Ta5Ru6Ni [Immm] / PBEsol / heat of formation -0.30 eV atom⁻¹
Zr2Ti3Ge4 [P21/c] / LDA (remark: doubtful: it includes the strain energy of another functional's geometry) / heat of formation -0.90 eV atom⁻¹